We ran HSE06 on a Si dangling bond (backed by two O and one Si) with As in place of the Si near the interface of SiO2 on Si(110) (1.4 Å into the amorphous SiO2 from interface 1) (remark: one site in one model; not checked against measurements) and found that its passivation reaction energy (negative if exothermic) exchanging atoms with grey As and Si (Fermi level at mid-gap of Si) is 1.23 eV.
We ran HISS on a Si dangling bond (backed by two Si and one O) with As in place of the Si near the interface of HfO2/SiO2 on Si(001) (0.6 Å into the Si from interface 1, the upper (001) face of Si against SiO2) (remark: one site in one model; not checked against measurements) and found that its passivation reaction energy (negative if exothermic) exchanging atoms with grey As and Si (Fermi level at mid-gap of Si) is -0.06 eV.